Simulation summary

Q: What does the bands' velocities (r²SCAN, with PBEsol's spin-orbit correction) give for VIr3 (space group Pm-3m)?
A: The plasma energy in r2SCAN, with any correction for spin-orbit coupling is 5.29 eV.

Task: estimate the HSE result for AgCdInSe3 (space group Cm, No. 8).
Answer: net magnetic moment 0.00 μB per atom

Q: What does r²SCAN+U give for Al3O6V (space group R3, No. 146)?
A: The shear modulus is 124 GPa and the Young's modulus is 319 GPa.

Task: estimate the HSE result for γ-GeSe4Sr2 (temperature: 300).
Answer: lattice thermal conductivity in its best direction at 300 K by the Boltzmann equation in HSE06 0.45 W/(m K), mean lattice thermal conductivity with one isotope of each element at 300 K by the Boltzmann equation in HSE06 0.40 W/(m K), share of the heat-carrying phonons' scattering that is by four-phonon collisions at 300 K by the Boltzmann equation in HSE06 25.2 %, free path beyond which half of the heat is carried at 300 K by the Boltzmann equation in HSE06 1.3 nm, lattice thermal conductivity along a at 300 K by the Boltzmann equation in HSE06 0.37 W/(m K) and lattice thermal conductivity along b at 300 K by the Boltzmann equation in HSE06 0.33 W/(m K)

Q: What does r²SCAN give for Ca2P2Se6 (space group P21/c, No. 14)?
A: The density is 4.04 g/cm³, the energy above competing phases is -83 meV/atom and the cohesive energy is 3.67 eV/atom.

Task: estimate the r²SCAN result for the (0001) face of Mg2PtSi (space group P63/mmc, No. 194).
Answer: surface energy 0.90 J/m²

Task: estimate the HSE06, with r²SCAN's spin-orbit correction result for HfMgO3 (space group R-3, No. 148) (wavelength: 213, thickness: 1200, diameter: 40, bias: 3, gap: HSE06, bands: semilocal, hole mobility: 2) (remark: with an input set by hand).
Answer: computed band gap in the photodiode 6.75 eV

Q: What does r²SCAN give for HgTi3N2 (space group P63/mmc)?
A: The mean ε2 of the transitions between bands from 800 to 2500 nm is 47.7, the mean absorption of a small sphere in water from 700 to 1350 nm is 4.3 μm² per μm³ and the mean absorption of a small sphere in water from 400 to 700 nm is 17.0 μm² per μm³.

Task: estimate the r²SCAN+rVV10 result for CaSb3O6 (space group R-3).
Answer: formation energy -1.70 eV per atom

Task: estimate the r²SCAN result for Ti2Tc3 (space group I4/mmm).
Answer: formation energy -0.51 eV per atom

Q: What does r²SCAN+rVV10 give for Cu6NiZn12 (space group R-3, No. 148)?
A: The formation energy is -0.11 eV per atom.

Task: estimate the HSE result for AgAlTe4Zn2 (space group I-4, No. 82).
Answer: volume 29.9 Å³ per atom

Q: What does r²SCAN give for CoFeSi2 (space group P21, No. 4)?
A: The transmittance of daylight through a film 10 nm thick is 26 %, the plasmonic quality −ε1/ε2 at 633 nm is 0.00, the reflectance at 633 nm is 43 %, the contrast of the reflectance between polarisations at 633 nm is 2 points, the mean ε2 of the transitions between bands from 800 to 2500 nm is 20.0 and the mean absorption of a small sphere in water from 700 to 1350 nm is 4.02 μm² per μm³.

Task: estimate the r²SCAN result for Sr3Al3Ge2SbO14 (space group P321).
Answer: lattice thermal conductivity in r2SCAN at 300 K in the best direction 3.06 W/(m K)

Q: What does HSE give for Rh2O3(II)-type Al2O3?
A: The formation energy is -3.05 eV per atom.
In the lab, Al2O3 (phase not stated) shows a formation enthalpy of -1676 kJ/mol (298.15 K).

Task: estimate the r²SCAN result for NpO12Sc6 (space group R-3, No. 148) (remark: the magnetic order is undecided).
Answer: largest atomic moment 1.01 μB, magnetisation 0.05 T and lead of parallel spins over the best other order 0.0 meV per magnetic atom

Task: estimate the GGA-PBEsol result for PtTa (space group Pmma, No. 51).
Answer: density 19.58 g/cm³, energy above competing phases 18 meV/atom and states at Fermi level 0.79 per eV per atom

Q: What does an optimally tuned hybrid (PBE-based) give for AuFHgSe (space group P21/m, No. 11)?
A: The tuned share of exact exchange at short range is 32.9 % and the spread of the Wannier function that it's tuned on is 1.37 Å².

Task: estimate the r²SCANh result for Ca3ZnO4 (space group P4/mmm).
Answer: volume 12.8 Å³ per atom

Q: What does LDA give for InSb2Te (space group P4/mmm, No. 123)?
A: The density is 7.17 g/cm³, the energy above competing phases is 34 meV/atom and the states at Fermi level is 0.50 per eV per atom.

Q: What does r²SCAN give for InO3Pr perovskite?
A: The shear modulus is 65 GPa and the Young's modulus is 171 GPa.

Q: What does r²SCAN+rVV10 give for the (102) face of chalcopyrite P2SiZn (space group I-42d, No. 122)?
A: The surface energy is 1.16 J/m².

Task: estimate the r²SCAN result for the (101) face of Al6Co5 (space group Immm, No. 71).
Answer: surface energy 2.30 J/m²

Q: What does GGA-PBEsol give for Bi3La2SnZn (space group P-4m2, No. 115)?
A: The formation energy is -0.63 eV per atom.

Task: estimate the r²SCAN result for the (110) surface of Ir2ZrSi (space group Pnma).
Answer: work function 4.64 eV

Task: estimate the r²SCAN result for the (312) surface of Y5Au2 (space group C2/c).
Answer: surface energy 1.16 J/m²

Q: What does r²SCAN give for Pb3Y (space group Pm-3m, No. 221)?
A: The formation energy is -0.37 eV per atom.
As measured, Pb3Y (Pm-3m) has a formation enthalpy of -112.1 kJ/mol (direct isoperibol calorimetry).

Q: What does r²SCAN, for the best-conducting or the mean polarisation give for CoFeSi (space group Pnma, No. 62) (remark: above a zero of ε1 at 2.13 eV that is too damped to count)?
A: The energy of the lowest plasmon for the best-conducting or the mean polarisation is 21.29 eV.

Task: estimate the r²SCAN result for NbSbSi (space group P4/nmm, No. 129).
Answer: density 7.35 g/cm³, energy above competing phases -28 meV/atom, cohesive energy 5.01 eV/atom and states at Fermi level 0.16 per eV per atom

Q: What does r²SCAN give for AlInO3 (space group P63/mmc, No. 194)?
A: The net magnetic moment is 0.00 μB per atom.

Task: estimate the r²SCAN result for the (013) face of Co2Ge2Ni (space group Pmma, No. 51).
Answer: work function 4.74 eV

Task: estimate the HSE result for cubic double perovskite AlO6Sr2Ta.
Answer: volume 11.8 Å³ per atom